First-principles data

compound  symmetry  functional  stiffness matrix element C11 [GPa]  stiffness matrix element C12 [GPa]  stiffness matrix element C13 [GPa]  stiffness matrix element C33 [GPa]  stiffness matrix element C44 [GPa]  stiffness matrix element C66 [GPa]
La₂Rh₃IrGa₄  P4̄m2, #115  r²SCAN  181  101  78.1  157  48.2  73.0